Within HSEsol, CsNa2Ba2H7 [I4/mmm] is found to have a total magnetic moment per atom of 0.00 Bohr magnetons per atom.
trigonal ScHf$_{3}$N$_{4}$Te$_{2}$ [P$\bar{3}$m1, trigonal] was studied in PBEsol, where its total magnetic moment per atom equals 0.00 Bohr magnetons per atom.
monoclinic Zr$_{6}$Mo$_{12}$O$_{47}$Te [Cm, monoclinic] was studied in r2SCAN+rVV10, where its total magnetic moment per atom equals 0.00 Bohr magnetons per atom.
tetragonal La$_{5}$Te$_{4}$ [I4/m, tetragonal] was studied in r2SCAN, where its total magnetic moment per atom equals 0.00 Bohr magnetons per atom.
Within r2SCAN+U, tetragonal Mg$_{24}$Zn$_{4}$PdV$_{3}$O$_{32}$ [I4/mmm, tetragonal] (remark: the magnetic order is undecided) is found to have a total magnetic moment per atom of 0.05 Bohr magnetons per atom.
Within r2SCAN, tetragonal ThPd$_{4}$Pt$_{8}$ [I4/mmm, tetragonal] is found to have a total magnetic moment per atom of 0.00 Bohr magnetons per atom.
Within r2SCAN+U, orthorhombic LaMoO$_{3}$ [Pnma, orthorhombic] is found to have a total magnetic moment per atom of 0.00 Bohr magnetons per atom.
orthorhombic FePd$_{8}$ [Immm, orthorhombic] was studied in r2SCAN, where its total magnetic moment per atom equals 0.68 Bohr magnetons per atom.